{"formula": "Ba5Mg30P7", "sg": "P4/mmm, #123", "xc": "r2SCAN", "ΔH_f [eV atom⁻¹]": -0.42}